First-principles data

monoclinic Au4AgIn [C2/m, no. 12]; HSE06; softest optical mode frequency at q = 0 (negative if unstable): 40.96 1/cm
HgZn3STe3 [P3m1], +2.4% biaxial strain in the (10-10) plane; Stillinger-Weber (force field); softest optical mode frequency at q = 0 (negative if unstable): 35.97 1/cm
tetragonal Hf2RhAu3 [P4mm, no. 99], uniaxially strained by -0.5% along [110]; SevenNet-0 (machine-learned potential); softest optical mode frequency at q = 0 (negative if unstable): 48.01 1/cm
β-cristobalite AlPO4 [F-43m, no. 216]; PBEsol+U; softest optical mode frequency at q = 0 (negative if unstable): -81.51 1/cm
CoAg7 [I4/mmm]; MACE-MPA-0 (machine-learned potential) (remark: not the ground state); softest optical mode frequency at q = 0 (negative if unstable): 72.48 1/cm
orthorhombic Ga4AlAs2Bi3 [Imm2, no. 44]; PBEsol (remark: metallic, and in good metals electrons carry most of the heat; the lattice part leaves out scattering by electrons, so may be too high); softest optical mode frequency at q = 0 (negative if unstable): 31.86 1/cm; mean κ_lat (T = 300 K): 6.976 W/m-K; direction-averaged lattice contribution to the thermal conductivity at 300 K with every element isotopically pure: 7.007 W/m-K
cubic AgPdAl2 [Fm-3m, no. 225]; EAM (force field); softest optical mode frequency at q = 0 (negative if unstable): 104.7 1/cm
rhombohedral Pt4Ag [R-3m, no. 166]; PET-OMat-S (machine-learned potential); softest optical mode frequency at q = 0 (negative if unstable): 29.75 1/cm
orthorhombic CuSiO3 [Pmma, no. 51], uniaxially strained by +3% along [010]; PET-OMat-S+D3(BJ) (machine-learned potential) (remark: not the ground state); softest optical mode frequency at q = 0 (negative if unstable): 71.09 1/cm
ScBiS [P4/nmm]; PBEsol (remark: doubtful); softest optical mode frequency at q = 0 (negative if unstable): -93.08 1/cm
trigonal V2Os [P-3m1, no. 164]; HSE06; softest optical mode frequency at q = 0 (negative if unstable): 172.7 1/cm
Cu2TeF6 [R-3]; rVV10; softest optical mode frequency at q = 0 (negative if unstable): -51.50 1/cm